Si vacancy near the nitrided SiO₂/4H-SiC interfaces on both polar faces, 1.3 Å into the 4H-SiC from interface 2, the C face, (000-1), of 4H-SiC against nitrided SiO2, at a site bonded to 2 C + 2 N
functional: HSE06
remark: one site in one model; one charge is only metastable; this method missed its lab check
transition level above valence band of 4H-SiC (-3/-4): 4.21 eV
transition level below conduction band of 4H-SiC (-3/-4): -1.08 eV
transition level above valence band of amorphous SiO2 (-3/-4): 6.50 eV
transition level below conduction band of amorphous SiO2 (-3/-4): 0.98 eV

substitutional carbon defect (C_Si) near the Al₂O₃-on-SiC interface (4H polytype, (0001) plane), SiC side of interface 2 between C-face 4H-SiC(0001̄) and Al₂O₃, depth 0.6 Å, site with bonds to 4 C
functional: HSE06
remark: one site in one model; a metastable level; includes a wider rearrangement of the stack; this method missed its lab check
transition level above valence band of 4H-SiC (+2/-1): 1.56 eV
transition level above valence band of 4H-SiC (+1/0): 1.74 eV
transition level below conduction band of 4H-SiC (+1/0): 1.40 eV
transition level above valence band of amorphous Al2O3 (+1/0): 4.20 eV
transition level below conduction band of amorphous Al2O3 (+1/0): 1.24 eV
transition level above valence band of 4H-SiC (0/-1): 1.40 eV